Computed values

* gas-phase reaction LaCp2(NEt2) → LaCp2 + NEt2: PBE0-D3(BJ) La-N bond distance to the departing ligand in the reactant complex 2.292 Å, total Wiberg-Mayer bond order to the leaving ligand 0.90, inverse compliance constant of the breaking bond 170 N/m, QTAIM charge of the leaving ligand in the reactant -0.66 e, electronic bond dissociation energy without fragment relaxation 344 kJ/mol
* gas-phase reaction La(guan)3 → La(guan)2 + guan, guan: N,N'-diisopropyl-2-dimethylamidoguanidinato: PBE0-D3(BJ) La-N bond distance to the departing ligand in the reactant complex 2.519 Å, total Wiberg-Mayer bond order to the leaving ligand 0.91, QTAIM charge of the leaving ligand in the reactant -0.72 e, electronic bond dissociation energy without fragment relaxation 539 kJ/mol
* gas-phase reaction LaCp3(py) → LaCp3 + pyridine, py: pyridine: PBE0-D3(BJ) La-N bond distance to the departing ligand in the reactant complex 2.735 Å, total Wiberg-Mayer bond order to the leaving ligand 0.31, inverse compliance constant of the breaking bond 52 N/m, QTAIM charge of the leaving ligand in the reactant 0.04 e, electronic bond dissociation energy without fragment relaxation 93 kJ/mol
* the gas-phase reaction LaCp2(NEtMe) → LaCp2 + NEtMe: PBE0-D3(BJ) La-N bond distance to the departing ligand in the reactant complex 2.264 Å, total Wiberg-Mayer bond order to the leaving ligand 0.97, inverse compliance constant of the breaking bond 191 N/m, QTAIM charge of the leaving ligand in the reactant -0.64 e, electronic bond dissociation energy without fragment relaxation 344 kJ/mol